DFT results

Fe2TiSb (Fm-3m) was studied in r2SCAN, where its shear modulus of elasticity equals 93 GPa and its Young's modulus (Y) equals 231 GPa.
Y2BiCl (P63/mmc) was studied in r2SCAN, where its shear modulus of elasticity equals 24 GPa and its Young's modulus (Y) equals 63 GPa.
Within r2SCAN, Fe2Pd3Zn (Cmmm) is found to have a shear modulus of elasticity of 63 GPa and a Young's modulus (Y) of 168 GPa.
Within r2SCAN, Mn3In5O12 (P-6m2) is found to have a shear modulus of elasticity of 65 GPa and a Young's modulus (Y) of 175 GPa.
CuMgCdInSe4 (I-4) was studied in r2SCAN+rVV10, where its shear modulus of elasticity equals 19 GPa and its Young's modulus (Y) equals 51 GPa.
PbPtO3 (Fd-3m) was studied in r2SCAN, where its shear modulus of elasticity equals 61 GPa and its Young's modulus (Y) equals 164 GPa.
Within r2SCAN, CrCoGa4 (P4/mmm) is found to have a shear modulus of elasticity of 60 GPa and a Young's modulus (Y) of 149 GPa.
YPt7In2 (I4/mmm) was studied in r2SCAN, where its shear modulus of elasticity equals 47.6 GPa and its Young's modulus (Y) equals 130 GPa.
Mn4(SeO3)3(TeO3) (Pm) was studied in r2SCAN+U, where its shear modulus of elasticity equals 42 GPa and its Young's modulus (Y) equals 108 GPa.
Within r2SCAN, Co15Ni2Pd (P-62m) is found to have a shear modulus of elasticity of 77 GPa and a Young's modulus (Y) of 207 GPa.
Within r2SCAN, Ca3Ti2VN6 (P-3m1) is found to have a shear modulus of elasticity of 140 GPa and a Young's modulus (Y) of 338 GPa.
SrSn6 (R-3m) was studied in r2SCAN+rVV10, where its shear modulus of elasticity equals 23 GPa and its Young's modulus (Y) equals 59 GPa.